{"compound": "GeTe", "space_group": "P3m1", "system": "ultrathin sheet, number of layers: 3", "experimental value": "GeTe (R3m): electron affinity 4.2 eV (2e+20 carriers per cm³, from Al-Al2O3-GeTe junction, tunnelling)", "method": "rVV10", "remark": "doubtful", "E_vac − E_CBM [eV]": 4.84}
{"compound": "strontium molybdenum carbide (SrMo8C9)", "space_group": "Cc", "system": "intermediate defect pair", "method": "r2SCAN-L", "remark": "doubtful: it includes the strain energy of another functional's geometry", "pair interaction energy E_int (negative values indicate attraction) [eV]": -0.512}
{"compound": "RbCaVI5Cl", "space_group": "P1", "method": "PET-OMat-S (machine-learned potential)", "formation enthalpy [eV atom⁻¹]": -1.33}
{"compound": "Sc-Pt-Sn compound Sc3Pt2Sn3", "space_group": "P31m", "system": "neutral native Sc interstitial, 24-site supercell, all Δμ = 0 relative to the elemental phases", "method": "r2SCAN+SOC", "remark": "doubtful: it includes the strain energy of another functional's geometry", "E_f [eV]": 0.93}
{"compound": "Mg2La4Ir5RhGa8", "space_group": "I-42m", "method": "DFT (PBEsol)", "formation enthalpy [eV atom⁻¹]": -0.63}
{"compound": "indium gallium sulfide (InGaS2)", "space_group": "I4/mcm", "method": "PET-OMat-S (machine-learned potential)", "highest Γ-point phonon frequency of the simulation cell [cm^-1]": 359.8}
{"compound": "Ba-Au-In compound Ba3Au2In7", "space_group": "C2/m", "system": "neutral vacant Ba site (16-fold site), 36-site supercell, all Δμ = 0 relative to the elemental phases", "method": "PET-MAD-S 1.6 (machine-learned potential)", "E_f [eV]": 2.18}
{"compound": "Ti2In", "space_group": "Cmcm", "system": "(001) surface, 12.0 Å film", "method": "hybrid DFT (HSE06)", "calculated band-gap energy [eV]": 0.00}
{"compound": "WAlO4", "space_group": "C2/m", "system": "B substituting for O (site 2 of 3), 1 in 24", "method": "BEEF-vdW", "cell spin magnetic moment [μB]": 1, "largest on-site spin moment [μB]": 0.686}
{"compound": "Np-In compound NpIn3", "space_group": "Pm-3m", "method": "DFT (PBEsol)", "lattice parameter a [angstrom]": 4.548}
{"compound": "W5Si3", "space_group": "C2/c", "system": "Bi substituting for W (15-fold site), 1 in 20", "method": "WC", "remark": "doubtful: it includes the strain energy of another functional's geometry", "substitution energy [eV]": 4.55}
{"compound": "calcium niobium boride (CaNbB4)", "space_group": "P6/mmm", "method": "DFT (PBEsol)", "remark": "without LO-TO splitting", "highest phonon wavenumber at q = 0 (without LO–TO splitting) [cm^-1]": 796}